DFT results

Calculations on sulfur on Ni sites in the NiAl(110) / Si-terminated 3C-SiC(111) coincidence interface (most stable site, one solute atom per 1.16 nm², matched at 10:14 surface cells, rotated by 10.9°, SiC strained by 1.4% and -0.6%) with r2SCAN (remark: an idealized interface, with no sites tried inside the SiC) yield a Voronoi volume of the S solute of 15.1 Å³.